Computed values

r²SCAN+rVV10 shifted to the HSE06 gap predicts that Ce1 K1 Li2 Sb2 (space group No. 164) has a calculated absorption edge offset above E_g of 0.23 eV, a direct absorption edge (α = 10 μm⁻¹) of 2.07 eV, a direct absorption coefficient at 589 nm of 13 per μm and an ideal solar cell efficiency for a 0.5 μm thick absorber with direct absorption only of 21.4 %.
r²SCAN+rVV10 shifted to the HSE06 gap gives Bi2 Cl1 In1 S4 (space group No. 12) a calculated absorption edge offset above E_g of 0.25 eV, a direct absorption edge (α = 10 μm⁻¹) of 3.16 eV, a direct absorption coefficient at 589 nm of 0.00 per μm and an ideal solar cell efficiency for a 0.5 μm thick absorber with direct absorption only of 10.1 %.
r²SCAN+rVV10 shifted to the HSE06 gap gives Cl6 Pu1 Tl2 (space group No. 12) a calculated absorption edge offset above E_g of 0.11 eV, a direct absorption edge (α = 10 μm⁻¹) of 4.98 eV, a direct absorption coefficient at 589 nm of 0.00 per μm and an ideal solar cell efficiency for a 0.5 μm thick absorber with direct absorption only of 6.5 %.
r²SCAN+rVV10 shifted to the HSE06 gap predicts that Au2 Bi1 Cs4 Sb1 (space group No. 38) has a calculated absorption edge offset above E_g of 0.22 eV, a direct absorption edge (α = 10 μm⁻¹) of 2.06 eV, a direct absorption coefficient at 589 nm of 15 per μm and an ideal solar cell efficiency for a 0.5 μm thick absorber with direct absorption only of 22.7 %.
r²SCAN shifted to the HSE06 gap predicts that K8ZnTl10 (space group P4/nnc) has a calculated absorption edge offset above E_g of 0.26 eV, a direct absorption edge (α = 10 μm⁻¹) of 1.19 eV, a direct absorption coefficient at 589 nm of 67 per μm and an ideal solar cell efficiency for a 0.5 μm thick absorber with direct absorption only of 4.9 %.
r²SCAN+U shifted to the HSE06 gap predicts that Li7 Ni5 O12 (space group No. 5) has a calculated absorption edge offset above E_g of 0.01 eV, a direct absorption edge (α = 10 μm⁻¹) of 2.00 eV, a direct absorption coefficient at 589 nm of 2.1 per μm and an ideal solar cell efficiency for a 0.5 μm thick absorber with direct absorption only of 21.5 %.
r²SCAN+rVV10 shifted to the HSE06 gap gives Ag1 Bi1 Se3 Sn1 (space group No. 11) a calculated absorption edge offset above E_g of 0.15 eV, a direct absorption edge (α = 10 μm⁻¹) of 1.79 eV, a direct absorption coefficient at 589 nm of 45 per μm and an ideal solar cell efficiency for a 0.5 μm thick absorber with direct absorption only of 28.2 %.
r²SCAN shifted to the HSE06 gap + spin-orbit coupling gives Au1 Bi1 O1 Te1 (space group No. 129) a calculated absorption edge offset above E_g of 0.20 eV, a direct absorption edge (α = 10 μm⁻¹) of 0.93 eV, a direct absorption coefficient at 589 nm of 39 per μm and an ideal solar cell efficiency for a 0.5 μm thick absorber with direct absorption only of 8.6 %.
r²SCAN shifted to the HSE06 gap gives Am1 C1 Na1 O5 (space group No. 194) a calculated absorption edge offset above E_g of 0.32 eV, a direct absorption edge (α = 10 μm⁻¹) of 2.63 eV, a direct absorption coefficient at 589 nm of 0.00 per μm and an ideal solar cell efficiency for a 0.5 μm thick absorber with direct absorption only of 9.9 %.
r²SCAN+U shifted to the HSE06 gap gives Fe1 La1 Mn1 O6 Sr1 (space group No. 8) a calculated absorption edge offset above E_g of 0.67 eV, a direct absorption edge (α = 10 μm⁻¹) of 3.22 eV, a direct absorption coefficient at 589 nm of 0.00 per μm and an ideal solar cell efficiency for a 0.5 μm thick absorber with direct absorption only of 2.2 %.
r²SCAN+rVV10 shifted to the HSE06 gap gives Al2 Cl8 In1 (space group No. 12) a calculated absorption edge offset above E_g of 0.05 eV, a direct absorption edge (α = 10 μm⁻¹) of 1.21 eV, a direct absorption coefficient at 589 nm of 0.00 per μm and an ideal solar cell efficiency for a 0.5 μm thick absorber with direct absorption only of 4.4 %.
r²SCAN shifted to the HSE06 gap gives Ba2 H1 O6 Te1 (space group No. 1) a calculated absorption edge offset above E_g of 0.12 eV, a direct absorption edge (α = 10 μm⁻¹) of 3.35 eV, a direct absorption coefficient at 589 nm of 0.00 per μm and an ideal solar cell efficiency for a 0.5 μm thick absorber with direct absorption only of 9.4 %.
r²SCAN shifted to the HSE06 gap gives B1 Ba4 O12 Re2 (space group No. 8) a calculated absorption edge offset above E_g of 0.08 eV, a direct absorption edge (α = 10 μm⁻¹) of 2.59 eV, a direct absorption coefficient at 589 nm of 1.2 per μm and an ideal solar cell efficiency for a 0.5 μm thick absorber with direct absorption only of 16.0 %.
r²SCAN shifted to the HSE06 gap gives As2 O2 Sr2 Zn3 (space group No. 139) a calculated absorption edge offset above E_g of 0.36 eV, a direct absorption edge (α = 10 μm⁻¹) of 3.33 eV, a direct absorption coefficient at 589 nm of 1.7 per μm and an ideal solar cell efficiency for a 0.5 μm thick absorber with direct absorption only of 19.7 %.
r²SCAN+rVV10 shifted to the HSE06 gap gives Ag4I3Br (space group I-42m) a calculated absorption edge offset above E_g of 0.02 eV, a direct absorption edge (α = 10 μm⁻¹) of 3.92 eV, a direct absorption coefficient at 589 nm of 0.00 per μm and an ideal solar cell efficiency for a 0.5 μm thick absorber with direct absorption only of 12.9 %.
r²SCAN+rVV10 shifted to the HSE06 gap gives C12H36Br2P4Tc (space group I-42m) a calculated absorption edge offset above E_g of 0.98 eV, a direct absorption edge (α = 10 μm⁻¹) of 4.71 eV, a direct absorption coefficient at 589 nm of 0.00 per μm and an ideal solar cell efficiency for a 0.5 μm thick absorber with direct absorption only of 1.0 %.
r²SCAN+rVV10 shifted to the HSE06 gap predicts that Ge1 S4 Sr3 (space group No. 47) has a calculated absorption edge offset above E_g of 0.10 eV, a direct absorption edge (α = 10 μm⁻¹) of 2.37 eV, a direct absorption coefficient at 589 nm of 0.00 per μm and an ideal solar cell efficiency for a 0.5 μm thick absorber with direct absorption only of 14.7 %.
r²SCAN+rVV10 shifted to the HSE06 gap gives ordered Hg0.5Cd0.5S (space group No. 11) a calculated absorption edge offset above E_g of 0.03 eV, a direct absorption edge (α = 10 μm⁻¹) of 2.54 eV, a direct absorption coefficient at 589 nm of 4.8 per μm and an ideal solar cell efficiency for a 0.5 μm thick absorber with direct absorption only of 30.5 %.
r²SCAN+rVV10 shifted to the HSE06 gap gives Fr2 S8 U3 (space group No. 12) a calculated absorption edge offset above E_g of 0.00 eV, a direct absorption edge (α = 10 μm⁻¹) of 0.65 eV, a direct absorption coefficient at 589 nm of 1.6 per μm and an ideal solar cell efficiency for a 0.5 μm thick absorber with direct absorption only of 15.4 %.
r²SCAN+rVV10 shifted to the HSE06 gap gives Rb3 S8 Sc3 Ti1 (space group No. 166) a calculated absorption edge offset above E_g of 0.10 eV, a direct absorption edge (α = 10 μm⁻¹) of 2.74 eV, a direct absorption coefficient at 589 nm of 2.4 per μm and an ideal solar cell efficiency for a 0.5 μm thick absorber with direct absorption only of 20.5 %.
r²SCAN+rVV10 shifted to the HSE06 gap gives Ac3 Pa1 Rb3 Se8 (space group No. 166) a calculated absorption edge offset above E_g of 1.93 eV, a direct absorption edge (α = 10 μm⁻¹) of 4.42 eV, a direct absorption coefficient at 589 nm of 0.00 per μm and an ideal solar cell efficiency for a 0.5 μm thick absorber with direct absorption only of 5.9 %.
r²SCAN shifted to the HSE06 gap gives Cl2 Li1 O2 V1 (space group No. 4) a calculated absorption edge offset above E_g of 0.05 eV, a direct absorption edge (α = 10 μm⁻¹) of 2.80 eV, a direct absorption coefficient at 589 nm of 0.00 per μm and an ideal solar cell efficiency for a 0.5 μm thick absorber with direct absorption only of 9.5 %.
r²SCAN+rVV10 shifted to the HSE06 gap predicts that Ba1 K1 P1 Se4 (space group No. 62) has a calculated absorption edge offset above E_g of 0.37 eV, a direct absorption edge (α = 10 μm⁻¹) of 3.71 eV, a direct absorption coefficient at 589 nm of 0.16 per μm and an ideal solar cell efficiency for a 0.5 μm thick absorber with direct absorption only of 12.2 %.
r²SCAN+U+rVV10 shifted to the HSE06 gap predicts that RbMn2Br6 (space group C2/m) has a calculated absorption edge offset above E_g of 0.03 eV, a direct absorption edge (α = 10 μm⁻¹) of 0.77 eV, a direct absorption coefficient at 589 nm of 6.9 per μm and an ideal solar cell efficiency for a 0.5 μm thick absorber with direct absorption only of 17.2 %.